Task: estimate the optB86b-vdW on r²SCAN geometries result for Mg migration by the vacancy mechanism in ZrC (Fm-3m) (on Zr's site, paired with a vacancy of Zr) (remark: not checked against measurements; a lower path may be missing; activation energies built on it missed their lab check).
Answer: migration barrier in all three dimensions 5.77 eV and maximum saddle-point energy of the dopant-moving jumps, with the lowest dopant–vacancy pair as zero 3.49 eV

Task: estimate the RPBE result for an isolated Mo adatom on C11b-phase MoSi2(103) with Mo/Si termination (ideal, unreconstructed surface) (remark: the same calculation in r2SCAN missed its lab check on pure metals' adatoms; its lowest form is Mo on Si's site plus Si adatom; this ideal face wouldn't be stable in equilibrium).
Answer: migration energy along [010] 0.44 eV and energy barrier for migration parallel to [010] from the lowest metastable minimum on the path 0.28 eV

Q: What does HSE06 hybrid DFT give for the point defect Ru_Al in wurtzite aluminum nitride (No. 186) (charge -2, spin 3/2, about C3v symmetry, nucleus: Ru with 4 N at 2.16 to 2.21 Å, part of the defect and with the most spin) (remark: not checked against measurements)?
A: The ¹⁰¹Ru NQCC (eQV_zz/h) is 10.2 MHz and the EFG asymmetry parameter η is 0.00.

Task: estimate the r²SCAN+rVV10 result for the band of the rock of CH3 bonded to Si (mixed with the antisymmetric Si-C stretch of CH3 bonded to Si; the lower in wavenumber of 2 such; 2 modes per cell) at the reacting site after the step SiMe3(NMe2) → SiMe3* + NMe2* on ZrO2(-111) (monoclinic, clean surface) (simulation cell of 1.3 nm²) (remark: such values missed their lab check in r2SCAN+rVV10; the product may have lower forms).
Answer: harmonic wavenumber of the lowest mode in the band 750 cm-1 and highest harmonic frequency in the band 756 cm-1